## VCr₅(010) slab (space group Cmmm, #65), thickness t = 6.0 Å
r2SCAN+rVV10 results
WF: 5.03 eV

## V4InAlC2 (space group P-6m2)
PET-OMAD-S (machine-learned potential) results
Voigt–Reuss–Hill shear modulus: 105.7 GPa
VRH Young's modulus: 260.2 GPa
elastic constant C11: 288.5 GPa
elastic constant C12: 94.85 GPa
elastic constant C13: 96.26 GPa
elastic constant C33: 299.4 GPa